Computed values

DFT (PBEsol) gives AgCo$_2$Hf$_2$ (No. 127) a second-order elastic constant C$_{33}$ of 206.3 GPa, a second-order elastic constant C$_{44}$ of 72.53 GPa, a ν$_{VRH}$ of 0.340, a longitudinal sound speed in the polycrystalline material of 4.380 km s⁻¹, a speed of sound (shear waves, polycrystal) of 2.154 km s⁻¹ and a Debye temperature from elastic constants of 288.9 K.

r2SCAN meta-GGA predicts that Cd$_8$S$_5$Se$_2$Te (No. 156) has a calculated E$_g$ of 0.16 eV.

MEAM (force field) gives Pd$_2$V (No. 71) (+1% isotropic strain within the (010) plane) an E$_{strained}$ − E$_{unstrained}$ of 1.375 meV atom⁻¹ and an average in-plane stress (σ$_{xx}$ + σ$_{yy}$)/2 (tensile > 0) of 1.486 GPa.

r2SCAN meta-GGA predicts that HfOZr$_2$ (No. 5) (at a pressure of 12 GPa) has an average DOS within approximately ±0.2 eV of the Fermi level of 0.528 states/eV per atom.

rMS-RPBEl predicts that NiPdSi (No. 129) has a mean atomic volume of 12.5 Å³ per atom.

PET-OMat-S (machine-learned potential) predicts that BaPtAs2 (Cmcm) has a formation energy of -0.85 eV per atom.

rev-vdW-DF2 gives diarsenic trisulfide (No. 62) (at the lattice parameters of Sb$_2$S$_3$) a hole conductivity effective mass (directional harmonic mean) of 2.264 mₑ.

SevenNet-0 (machine-learned potential) gives Ca$_4$Cu$_3$Zn (No. 25) a compression modulus of 33 GPa.